Simulation summary

Calculations on the aqueous oxidation of the Si-Si bond of SiH2(OH)-SiH2PH2 (a cluster model of phosphorus-doped silicon) by peracetic acid (stepwise oxidation mechanism, 3 additional explicit waters, etchant concentration 1 mol/L) with ωB97M-V/SMD//B3LYP-D4 (remark: this method missed its lab check) yield a free energy of the pre-reaction complex with respect to the isolated reactants at 25 °C of 16.7 kJ mol⁻¹, a G(adduct intermediate) − G(separated reactants) at 25 °C of 74.2 kJ mol⁻¹, a ΔG(TS2) vs. separated reactants (Si–O forming, Si–Si and O–O breaking, 25 °C) of 83.7 kJ mol⁻¹ and a Gibbs free energy change from the separated reactants to the product complex at 25 °C of -525.2 kJ mol⁻¹.

With PBE0-D3(BJ)/SMD//B3LYP-D4, we obtain for the aqueous cleavage of the Si-O bond of Si(OH)2-O in the ring Si(OH)2O(SiH2O)3 (a cluster model of SiO2) by OH⁻ (microsolvated by 3 extra waters, 1 mol/L etchant, associative route) (remark: this method missed its lab check) a free energy of the pre-reaction complex with respect to the isolated reactants at 25 °C of -23.6 kJ mol⁻¹, a ΔG‡(TS1) vs. separated reactants (Si–O formation + H transfer, 25 °C) of 47.9 kJ mol⁻¹, a G(adduct intermediate) − G(separated reactants) at 25 °C of 13.5 kJ mol⁻¹, a free energy of the second transition state (Si–O bond breaking) relative to the isolated reactants at 25 °C of 31.3 kJ mol⁻¹ and a Gibbs free energy change from the separated reactants to the product complex at 25 °C of -17.4 kJ mol⁻¹.

With LC-ωPBE-D3(BJ)/SMD//B3LYP-D4, we obtain for the wet chemical oxidation of the Ge-Si bond in SiGe (cluster model Ge(SiH3)3-SiH3) by aqueous H2O2 (concerted oxidation with 3 additional explicit waters, etchant concentration 1 mol L⁻¹) (remark: this method missed its lab check) a free energy of the pre-reaction complex with respect to the isolated reactants at 25 °C of 28.4 kJ mol⁻¹, a Gibbs energy of the transition state relative to the separated reactants (Ge-O forms, Si-O forms, Ge-Si breaks, O-O breaks and 3 H transfers, 25 °C) of 141.0 kJ/mol and a Gibbs free energy change from the separated reactants to the product complex at 25 °C of -371.5 kJ mol⁻¹.

Calculations on the breaking of the Si-N bond by F⁻(aq) in silicon nitride modeled as the cluster Si(NH2)3-NHSi(OH)3 (microsolvated by 3 extra waters, 1 mol/L etchant, associative route) with r2SCAN-D4/SMD//B3LYP-D4 (remark: this method missed its lab check) yield a free energy of the pre-reaction complex with respect to the isolated reactants at 25 °C of 11.8 kJ mol⁻¹, a free energy of the Si–F bond-forming transition state TS1 relative to the isolated reactants at 25 °C of 42.8 kJ mol⁻¹, a G(first intermediate, adduct) − G(separated reactants) at 25 °C of 29.4 kJ mol⁻¹, a relative free energy at 25 °C of the adduct formed as the second intermediate, with the sum of the isolated reactants set to zero of -3.5 kJ mol⁻¹, a Gibbs free energy of TS3 (H transfer) relative to the separated reactants at 25 °C of 27.2 kJ mol⁻¹ and a ΔG(separated reactants → adduct IM3) at 25 °C of 19.6 kJ mol⁻¹.